First-principles data

When the gas-phase reaction e + MoOCl2 → MoCl2 + O⁺ + 2e is calculated with CCSD(T)//ωB97X-D3(BJ) (remark: not checked against measurements; some of this molecule's thresholds have a large triples correction), the 0 K thermochemical threshold energy is 20.30 eV.
We ran r2SCAN meta-GGA on Mg at the Σ9 (221)[1-10] symmetric tilt grain boundary in bcc Mo (substituting for Mo 2.7 Å from the boundary plane, one solute atom per 0.89 nm²) (remark: this method missed its lab check) and found that its segregation energy relative to a substitutional site in bulk Mo (negative = favorable segregation) is -0.28 eV.
When one N2 molecule in organosilicate glass (SiCOH) with one methyl group to three Si (modelled as Si30C10O55H30) is calculated with rev-vdW-DF2 on r2SCAN+rVV10 geometries (remark: not checked against measurements; the glass is a bond-switching model; in some cells a structure isn't fully relaxed), the dissolution energy at the most favourable site (referenced to the free gas, negative for binding, 5-cell median) is -0.22 eV.
When the band of the bend of CH bonded to two C (the 7th highest in wavenumber of 9 such; one mode per cell) at the reacting site after the step OH* + aniline → NHPh* + H2O on hydroxylated monoclinic HfO2(-111), with 2.3 terminal OH and 2.3 bridging OH per nm² (1.3 nm² cell) is calculated with DFT (PBEsol) (remark: such values missed their lab check in r2SCAN+rVV10; the product may have lower forms), the harmonic frequency is 880 cm-1.
When the reaction Ru(tmm)(CO)3 → Ru(tmm)(CO)2* + CO (Ru(tmm)(CO)3 = tricarbonyl(trimethylenemethane)ruthenium) at a full inhibitor layer of acetic acid (bound by AcOH + OH* → C2H3O2* + H2O; 5.4 per nm²), less one molecule per cell, on amorphous Al2O3 with 7.2 OH/nm² (lateral cell area: 1.11 nm²) is calculated with HSE06-D3(BJ)//r2SCAN+rVV10 (remark: not checked against measurements; from a constrained structure, not a true saddle; one patch of a glass that a learned potential made; the reference layer relaxed to a lower form; the slab has a lower form), the ETS − E(separated reactants) is 2.80 eV, the Ea from the adsorbed state is 3.41 eV and the ETS(inhibited) − ETS(uninhibited), each at its best site is 2.05 eV.
When outward diffusion of H at the Si-terminated C54-TiSi2(111) surface (axes a < b < c, 1.5 H atoms/nm², from its most stable site 2.15 to 4.3 Å deep to that up to 2.15 Å deep, no tunneling) is calculated with RPBE + harmonic transition-state theory on rescaled rev-vdW-DF2 geometries and vibrations (remark: not checked against measurements; the clean surface is partly reconstructed), the log₁₀(k/s⁻¹) at 200 °C is 9.6, the log₁₀(k/s⁻¹) at 300 °C is 10.3 and the log₁₀(k/s⁻¹) at 400 °C is 10.8.
When an O atom (bonded to 1 In and 2 Ga; 2.88 Å from the defect) at interstitial H (charge -1; as H on metal; nearest metals Ga at 1.9 Å, In at 1.9 Å, Ga at 3.2 Å, Ga at 3.2 Å and Ga at 3.4 Å) in amorphous InGaZnO4 is calculated with r2SCAN meta-GGA (remark: such values missed their lab check; a learned potential made the glass; usually not the lowest form at this charge; includes a lasting rearrangement of the glass), the ¹⁷O quadrupolar coupling constant C_Q is 5.89 MHz and the quadrupolar asymmetry is 0.28.
When a surface Zn atom (bonded to 5 O; 1.1 Å below the surface's top heavy atom; one of 6 alike) of hydroxyl-covered wurtzite-type ZnO(0001) bearing 5.6 bridge-bonded OH groups per square nanometer is calculated with r2SCAN ΔSCF on r2SCAN+rVV10 geometries (remark: the slab has an unscreened polarization field), the relaxation contribution to the Zn 2p3/2 chemical shift with respect to the substrate peak is 0.36 eV.
When an O atom (bonded to 1 In and 2 Ga at 1.87 to 2.13 Å) in amorphous In-Ga-Zn oxide (In:Ga:Zn = 1:2:1) (defect-free, quenched sample 1) is calculated with r2SCAN with semicore states (remark: such values missed their lab check; a learned potential made the glass), the ¹⁷O quadrupolar coupling constant C_Q is 6.97 MHz.
We ran HSE06 ΔSCF on r2SCAN geometries on Sn on Si's site next to Te on Si's site in diamond cubic Si (Fd-3m) (charge +2, atom: Sn with 3 Si at 2.52 Å and 1 Te at 2.83 Å, part of the defect) (remark: such values missed their lab check, which had only other elements; one k-point can split like atoms by about 0.3 eV) and found that its Sn 3d BE shift referenced to the tin-on-silicon defect with charge 0 is 1.24 eV.
We ran HSE06 hybrid DFT on an adatom of Fe on free-standing monolayer 2H-WS2 (remark: such sites, shapes and spins missed their lab check) and found that its total magnetic moment (spin only) in charge state +1 is 3 Bohr magnetons, its nearest-neighbor distance of the Fe atom (to S) in the +1 charge state is 2.32 Å, its Fe height above the top atomic layer in charge state +1 is 1.39 Å, its Bader partial charge on the Fe atom, cell charge +1 is 0.78 e, its total magnetic moment (spin only) in charge state 0 is 4 Bohr magnetons and its nearest-neighbor distance of the Fe atom (to S) in the 0 charge state is 2.36 Å.
We ran r2SCAN+rVV10//rev-vdW-DF2 on the reaction RuOF4* + Si* → RuOF3* + SiF* on Ru(0001) (remark: this method puts whole depositions too far uphill) and found that its reaction energy for separately adsorbed reactants and products is -1.67 eV.